DFT results

O interstitial near the amorphous HfO2/amorphous Al2O3 interface, in a-Al2O3 0.1 Å from interface 2, nearest neighbours 1 Al + 2 Hf + 1 O when q = 0, 1 Al + 2 Hf when q = -2
functional: HSE06
remark: one site in one model; a metastable level; not converged with the cell's size; this method missed its lab check
-1/-2 trap level above the valence band edge of amorphous Al2O3: 1.17 eV
E_CBM(a-Al2O3) − ε(-1/-2): 4.27 eV

vacant O site near the boundary between non-crystalline Al2O3 and non-crystalline SiO2, z = 1.2 Å into amorphous Al2O3, with z = 0 at interface 1
functional: HISS
remark: one site in one model; includes a wider rearrangement of the stack; an unsure charge correction; a lower structure may be missing; the same calculation in HSE06 missed its lab check
+2/0 trap level above the valence band edge of amorphous Al2O3: 4.66 eV

H interstitial defect in the vicinity of the orthorhombic Hf0.5Zr0.5O2(100)/a-Al2O3 interface, 1.4 Å into the orthorhombic Hf0.5Zr0.5O2 from interface 1, bonded to 1 O + 1 Zr at charge +1, bonded to 2 Hf + 1 Zr at charge -2
functional: HSE06
remark: one site in one model; a metastable level; the H stays a proton, with its electrons on the stack's own atoms; this method missed its lab check
0/-1 trap level above the valence band edge of amorphous Al2O3: 2.42 eV
E_CBM(a-Al2O3) − ε(0/-1): 3.02 eV

missing Ga atom near the Al2O3/Ga-terminated GaAs(001) interface, 0.8 Å from interface 1 toward the GaAs bulk, top cation-terminated (001) GaAs/Al2O3 boundary, bonds to 2 As + 2 O
functional: HSE06
remark: one site in one model; one charge is only metastable; this method missed its lab check
-2/-3 trap level above the valence band edge of amorphous Al2O3: 4.04 eV
E_CBM(a-Al2O3) − ε(-2/-3): 1.40 eV

O interstitial near the amorphous Al2O3/amorphous InGa3Zn2O8 interface, host a-InGa3Zn2O8, depth from interface 2: 6.9 Å, bonded neighbors: 2 O at q = +2, 1 Ga and 2 In at q = -2
functional: HSE06
remark: one site in one model; this method missed its lab check
+1/0 trap level above the valence band edge of amorphous Al2O3: 1.15 eV
E_CBM(a-Al2O3) − ε(+1/0): 4.29 eV